DFT results

Calculations on ZnCdTaN3 in Cm ((2,2) superlattice) with DD-PBE0 yield a calculated band-gap energy of 2.6 eV.

With HISS, we obtain for Ni4AlGaSi2Ge4 in P1 ((1,1) superlattice) a calculated band-gap energy of 0.0 eV.